Calculated properties

| Crystal | Symmetry | Case | Method | Remark | Result |
|---|---|---|---|---|---|
| Y2Se3 | C2/c | cell parameters taken from Sc2Se3 | r2SCAN meta-GGA | - | ⟨d_NN⟩ 2.715 Å; mean Y-site bond distance (CN = 6) 2.740 Å |
| Pb4Se2STe | Pm | - | GGA-PBEsol | without LO-TO splitting | highest phonon wavenumber at q = 0 (without LO–TO splitting) 169 cm-1 |
| Ta5Cr | C2/m | -2% uniaxial strain along [001] | HSE06 hybrid DFT | - | mean atomic volume 17.0 Å³/atom |
| Tl2SnCd2Te4 | C2/m | - | r2SCAN meta-GGA | - | reciprocal of the direction-averaged inverse hole effective mass 0.314 m_0 |
| Ge2Nb2O7 | C2/m | - | evGW0@r2SCAN | - | calculated E_g 2.92 eV |
| Ga2Hf2O7 | C2/m | - | GGA-PBEsol | - | lowest Γ-point phonon frequency excluding acoustic modes (imaginary reported as negative) -88.08 cm-1; average high-frequency dielectric constant 4.419; direction-averaged n(0) 2.102 |
| SrPbSO6 | P312 | - | HSE06 hybrid DFT | without LO-TO splitting | highest phonon wavenumber at q = 0 (without LO–TO splitting) 749 cm-1 |
| ZnTiF6 | Fm-3m | - | GLLB-SC | doubtful | reciprocal of the direction-averaged inverse hole effective mass 1.216 m_0 |
| Mg3Rh2Ni | Cmmm | - | PET-OMat-S (machine-learned potential) | - | lowest Γ-point phonon frequency excluding acoustic modes (imaginary reported as negative) 72.58 cm-1 |
| SrCu2Cd | R-3m | - | DFT-LDA | - | density of states within about 0.2 eV of the Fermi energy 0.426 states/eV per atom; average Fermi velocity 7.689 10⁵ m/s |
| FeTaF6 | Fm-3m | - | GGA-PBEsol | - | mean atomic volume 16.2 Å³/atom |
| NOClF4 | I4cm | 4.5 GPa | DSH | - | calculated E_g 6.51 eV |
| Co7Al | Fm-3m | - | GGA-PBEsol | - | magnetization M 1.20 μB/atom |
| ordered PdIn0.5Al0.5 | P6_3/mmc | - | TPSS | - | ΔE_f -0.63 eV per atom |
| SrCaAuSb | F-43m | - | r2SCAN meta-GGA | - | reciprocal of the direction-averaged inverse hole effective mass 0.122 m_0 |
| Sn3PbS3Se | Cm | - | PET-OMat-S (machine-learned potential) | - | K_0 34 GPa |